Calculations on the gas-phase dissociative ionization e⁻ + GeHMe2Cl → GeMe2Cl⁺ + H + 2 e⁻ with r²SCAN-D4//ωB97X-D3(BJ) (remark: not checked against measurements) yield a thermochemical threshold E_th(0 K) of 10.39 eV.
Calculations on a hydroxyl-terminated MgO(111) slab (13.1 bridging OH/nm²) that has adsorbed 2.2 HF/nm² (in-plane supercell area: 0.92 nm2) with r²SCAN+rVV10 (remark: a rebuilt layer, which a real surface needn't reach) yield an avg. Bader partial charge, added F on 3 Mg of -0.92 e and a mean length of the F-Mg bonds formed by added F with Mg coordination number 3 of 2.018 angstrom.
Calculations on an In atom (bonded to 6 O; 3.95 Å from the defect) at an O vacancy holding one H (charge -1; as H on metal; the missing O was bonded to 2 In and 1 Ga; nearest metals In at 1.4 Å, In at 1.9 Å, Ga at 2.2 Å, In at 3.4 Å and In at 3.4 Å) in amorphous In-Ga-O with In:Ga = 2:1 with DFT (r2SCAN) (remark: such values missed their lab check, which had only other elements; a learned potential made the glass; metals trap two of the electrons, and in HSE06 such forms are almost never as stable as charge +1; the sign means little, as η is near 1) yield a C_Q (e²qQ/h) of ¹¹⁵In of 184 MHz and an EFG asymmetry parameter η of 0.92.
Calculations on thermal Ru ALD on Ru(0001) with [Ru(tmm)(p-cymene)] as precursor and HCHO as co-reactant (doses: 10 Pa for 2 s then 100 Pa for 10 s, with 5 s purges, cymene: p-cymene, tmm: trimethylenemethane) with a mean-field microkinetic model on RPBE//rev-vdW-DF2 (worse than guessing on published processes) (remark: this model missed its lab check; the model has no sink for the precursor's carbon, so any that stays limits growth; no growth of Ru; that may be false, as this functional puts deposition too far uphill) yield a net areal density of Ru atoms added per cycle at 200 °C of 0.00 atoms/nm².